Simulation summary

rhombohedral Cs<sub>2</sub>Ni<sub>3</sub>PdF<sub>12</sub> (space group R-3m, #166); r2SCAN+U; average Bader volume of Cs: 37.2 Å3; average Bader volume of Ni: 8.6 Å3; average Bader volume of Pd: 10.6 Å3; average Bader volume of F: 14.0 Å3
orthorhombic La<sub>3</sub>BS<sub>6</sub> (space group Cmc2<sub>1</sub>, #36); r²SCAN; average Bader volume of La: 21.5 Å3; average Bader volume of B: 4.3 Å3; average Bader volume of S: 29.9 Å3